DFT results

LiCsS (space group P2_13) was studied in r2SCANh, where its calculated smallest direct band-gap energy E_g,dir equals 4.27 eV, its density ρ equals 3.53 g/cm^3 and its energy relative to the most stable decomposition products equals 35 meV per atom.